DFT results

We ran HISS on a Si dangling bond (backed by three O) with added S near the interface of SiO2 on Si0.75Ge0.25(001) strained to Si (distance from interface 2 into the amorphous SiO$_{2}$: 3.6 Å) (remark: one site in one model; the site was built around H, so may be tight; a lower structure may be missing; not checked against measurements) and found that its binding energy of S relative to a free S atom (positive if bound), charge state 0 before and after binding is 3.76 eV, its binding energy of S relative to a free S atom (positive if bound), charge state -1 before and after binding is 5.46 eV, its energy gain upon attaching an isolated sulfur atom with the electron chemical potential at the VBM of Si$_{0.75}$Ge$_{0.25}$ is 3.75 eV, its E$_{b}$ vs. free S atom (E$_{F}$ = E$_{v}$ + E$_{g}$/2 in Si$_{0.75}$Ge$_{0.25}$, > 0 if bound) is 4.05 eV and its E$_{bind}$(S) (isolated-atom reference, exothermic positive, E$_{F}$ = E$_{CBM}$ of Si$_{0.75}$Ge$_{0.25}$) is 4.64 eV.

When oxygen-vacancy–sulfur complex near the interface of an amorphous HfO$_{2}$ film on amorphous In$_{3}$GaZn$_{2}$O$_{8}$ (distance from interface 1 into the amorphous HfO$_{2}$: 0.1 Å) is calculated with HSE (remark: one site in one model; a lower state of another sort isn't counted; a lower structure may be missing; includes a wider rearrangement of the stack; not checked against measurements), the dissociation energy for release of a free S atom, E$_{F}$ = E$_{VBM}$ of a-In$_{3}$GaZn$_{2}$O$_{8}$ is 7.22 eV and the energy required to remove the S atom to a free atom, with the Fermi level at midgap of amorphous In$_{3}$GaZn$_{2}$O$_{8}$ is 2.70 eV.